Task: estimate the r2SCAN result for Na3Ga(HPO4)(PO4)(OH) [C2/m].
Answer: bulk modulus B_0 64 GPa

Q: What does r2SCAN+rVV10 give for SrBi2 intermetallic [P2_1/m]?
A: The bulk modulus B_0 is 32 GPa.

Task: estimate the r2SCAN+rVV10 result for C18H16CdN14O2 [P-1].
Answer: bulk modulus B_0 28 GPa

Task: estimate the r2SCAN result for the calcium palladium phosphide CaPd4P2 [Cmmm].
Answer: bulk modulus B_0 134 GPa

Task: estimate the r2SCAN result for MgRhAuZn [Pmmm].
Answer: bulk modulus B_0 139 GPa

Task: estimate the r2SCAN result for YMo2Ge2C [P4/mmm].
Answer: bulk modulus B_0 173 GPa

Q: What does r2SCAN+rVV10 give for C14H18O6 [P-1]?
A: The bulk modulus B_0 is 20 GPa.

Task: estimate the r2SCAN result for SrRh3Sn2 intermetallic [P6/mmm].
Answer: bulk modulus B_0 120 GPa

Task: estimate the r2SCAN result for the bismuth titanium sulfide BiTiS2 [P2/c].
Answer: bulk modulus B_0 72 GPa

Q: What does r2SCAN+rVV10 give for La7BiSb2N2 [I4/mmm]?
A: The bulk modulus B_0 is 68 GPa.

Q: What does r2SCAN give for Pt6ZnGa8 intermetallic [R-3]?
A: The bulk modulus B_0 is 157 GPa.

Task: estimate the r2SCAN result for PtCu2Al6 intermetallic [Immm].
Answer: bulk modulus B_0 116 GPa

Q: What does r2SCAN give for the potassium niobium sulfide KNbS2 [P6_3/mmc]?
A: The bulk modulus B_0 is 78 GPa.

Task: estimate the r2SCAN result for Cu2HgSiS4 [Pmn2_1].
Answer: bulk modulus B_0 80 GPa

Q: What does r2SCAN+U give for the lithium manganese iron fluoride LiMnFeF6 [P321]?
A: The bulk modulus B_0 is 70 GPa.

Task: estimate the r2SCAN+U result for the calcium lanthanum nickel oxide CaLaNiO4 [I4mm].
Answer: bulk modulus B_0 155 GPa

Q: What does r2SCAN give for PdAg2Zn6 [P-62m]?
A: The bulk modulus B_0 is 106 GPa.

Task: estimate the r2SCAN result for the chromium nickel germanide CrNi12Ge3 [P4/mmm].
Answer: bulk modulus B_0 211 GPa

Task: estimate the r2SCAN result for HfNi12Ga3 [P4/mmm].
Answer: bulk modulus B_0 202 GPa

Task: estimate the r2SCAN+rVV10 result for C4H4N4O2Zn [P2_1/c].
Answer: bulk modulus B_0 19 GPa

Task: estimate the r2SCAN result for Y6PtAg5 [Cmmm].
Answer: bulk modulus B_0 79 GPa

Q: What does r2SCAN give for NbFe4Cu intermetallic [F-43m]?
A: The bulk modulus B_0 is 120 GPa.

Q: What does r2SCAN give for the lithium strontium tantalum nitride Li3Sr2TaN4 [Pnnm]?
A: The bulk modulus B_0 is 93 GPa.

Q: What does r2SCAN give for YPdZn intermetallic [P-62m]?
A: The bulk modulus B_0 is 96 GPa.

Q: What does r2SCAN+rVV10 give for K2AuAsS4 [P21/m]?
A: The bulk modulus B_0 is 21 GPa.

Task: estimate the r2SCAN result for Y5MgRh4 [P4/mmm].
Answer: bulk modulus B_0 82 GPa

Q: What does r2SCAN give for the bismuth chromium sulfide BiCrS2 [R-3m]?
A: The bulk modulus B_0 is 77 GPa.

Task: estimate the r2SCAN+rVV10 result for AgB2PO6 [C2/c].
Answer: bulk modulus B_0 47 GPa

Task: estimate the r2SCAN result for Ti2Pt2GaBi [I-42d].
Answer: bulk modulus B_0 139 GPa

Task: estimate the r2SCAN result for the calcium aluminum nitride Ca3AlN [Pm-3m].
Answer: bulk modulus B_0 54 GPa

Task: estimate the r2SCAN result for CrRhAs [P-62m].
Answer: bulk modulus B_0 161 GPa

Task: estimate the r2SCAN result for YSc3Hf intermetallic [P-1].
Answer: bulk modulus B_0 59 GPa